Calculated properties

| crystal | case | theory | remark | principal ¹⁷O hyperfine value (smallest in size) [MHz] | principal ¹⁷O hyperfine value (middle in size) [MHz] | principal ¹⁷O hyperfine value (largest in size) [MHz] | core-polarization part of the isotropic ¹⁷O hyperfine coupling [MHz] |
|---|---|---|---|---|---|---|---|
| ferroelectric orthorhombic HfO<sub>2</sub> | Zr<sub>Hf</sub>-Ti<sub>Hf</sub>, charge -1, spin 1/2, about C1 symmetry, nucleus: O with 2 Hf at 2.02 to 2.10 Å and 1 Ti at 2.10 Å, 2.1 Å from the atom with the most spin | HSE06 | the electron may be partly the host's own | 0.23 | 4.06 | 4.81 | -0.37 |
| theta-Al<sub>2</sub>O<sub>3</sub> | H<sub>i</sub>-v<sub>O</sub>, charge 0, spin 1/2, on the O site with 3 Al at a mean 1.79 Å, about Cs symmetry, nucleus: O with 4 Al at 1.80 to 1.99 Å, 1.8 Å from the atom with the most spin, mean of 2 alike | HSE06 | this charge is never the stable one | -40.6 | -40.8 | -56.7 | 3.41 |